Simulation summary

Crystal & Symmetry & Theory & Remark & Result \\
\hline
Mn2InGa & P4/mmm & MS2 & - & formation energy per atom -0.1 eV atom⁻¹ \\
NaLaHfO4 & P4/nmm & DD-r²SCANH & - & theoretical energy gap 6.1 eV \\
NiCo2Ga3 & P4/mmm & DFT (PBEsol) & - & formation energy per atom -0.4 eV atom⁻¹ \\
IrPtNi2Ge2 & P4mm & DFT (PBEsol) & without LO-TO splitting & ω_max(Γ) 291 1/cm \\